{"compound": "gaseous HfF(NMe2)3⁺", "system": "doublet, cation of: tris(dimethylamido)fluorohafnium", "method": "ωB97X-D3(BJ)", "θ_max(N–Hf–N) [°]": 117}